Task: estimate the GGA-PBEsol result for Pca2₁ HfO₂ with La on 6.25% and W on 3.12% of the cation sites (unstressed, disorder represented by a single Hf₂₉La₂WO₆₄ quasirandom cell) (remark: not checked against measurements).
Answer: Hill-averaged bulk modulus 203 GPa and isotropic aggregate shear modulus, (GV + GR)/2 102 GPa

Q: What does r²SCAN give for Pca2_1 Hf₀.₅Zr₀.₅O₂:(La,Y) with 6.25% La and 6.25% Y on the cation sublattice and 3.12% charge-compensating V_O on the O sublattice (unstressed, disorder represented by a single Hf₁₄Zr₁₄La₂Y₂O₆₂ quasirandom cell) (remark: not checked against measurements)?
A: The Hill-averaged bulk modulus is 197 GPa and the isotropic aggregate shear modulus, (GV + GR)/2 is 88 GPa.

Q: What does r²SCAN give for Pca2₁ ZrO₂ with Ge on 3.12% and Ce on 3.12% of the cation sites (unstressed, disorder represented by a single Zr₃₀GeCeO₆₄ quasirandom cell) (remark: not checked against measurements)?
A: The Hill-averaged bulk modulus is 195 GPa and the isotropic aggregate shear modulus, (GV + GR)/2 is 97 GPa.

Q: What does HSE give for Pca2₁ Hf₀.₅Zr₀.₅O₂ with Zn on 6.25% and W on 6.25% of the cation sites (unstressed, disorder represented by a single Hf₁₄Zr₁₄Zn₂W₂O₆₄ quasirandom cell) (remark: not checked against measurements)?
A: The Hill-averaged bulk modulus is 180 GPa and the isotropic aggregate shear modulus, (GV + GR)/2 is 98 GPa.

Task: estimate the r²SCAN+rVV10 result for P21/c-phase ZrO₂ with 12.5% of cation sites Y, 6.25% of cation sites Si and 3.12% of O sites vacant to compensate charge (unstressed, disorder represented by a single Zr₂₆Y₄Si₂O₆₂ quasirandom cell) (remark: not checked against measurements; the monoclinic phase is strongly distorted).
Answer: Hill-averaged bulk modulus 143 GPa and isotropic aggregate shear modulus, (GV + GR)/2 67 GPa

Q: What does r²SCAN give for Hf₀.₅Zr₀.₅O₂ (orthorhombic, Pca21, polar) with 6.25% of the anions replaced by Se (unstressed, disorder represented by a single Hf₁₆Zr₁₆O₆₀Se₄ quasirandom cell) (remark: not checked against measurements)?
A: The Hill-averaged bulk modulus is 184 GPa and the isotropic aggregate shear modulus, (GV + GR)/2 is 76 GPa.

Q: What does HSE give for polar o-Hf₀.₅Zr₀.₅O₂ co-doped with cation-site Ta (12.5%) and anion-site N (6.25%) (unstressed, disorder represented by a single Hf₁₄Zr₁₄Ta₄O₆₀N₄ quasirandom cell) (remark: not checked against measurements)?
A: The Hill-averaged bulk modulus is 218 GPa and the isotropic aggregate shear modulus, (GV + GR)/2 is 115 GPa.

Task: estimate the r²SCAN+rVV10 result for polar orthorhombic (Pca21) HfO2 with La on 12.5% of the cation sites and Mo on 6.25% of the cation sites (stress-free, one quasi-random Hf26La4Mo2O64 cell) (remark: not checked against measurements; uncertain, as one strain is very soft).
Answer: Hill-averaged bulk modulus 179 GPa and isotropic aggregate shear modulus, (GV + GR)/2 87 GPa